Computed values

compound  case  functional  remark  Bader charge of C (ground state) [e]  Bader charge of C (with the core hole, counting its charge) [e]  adsorbate's gain of Bader electrons with the core hole (which overstates the charge transfer)  range of the initial-state C 1s shifts over the like atoms (highest less lowest) [eV]
non-crystalline SiO2 carrying 4.1 OH per nm² of surface  C atom (in a molecule with no bond to the surface; bonded to 3 C and Hf; one of 2 alike) of intact adsorbed Hf(MeCp)2Me(OMe), surface coverage 0.69 nm⁻²  r²SCAN on r²SCAN+rVV10 geometries  one small patch, and a learned potential made the glass; the surface is metastable, as it has a lower form  -0.11  -1.26  0.05  0.06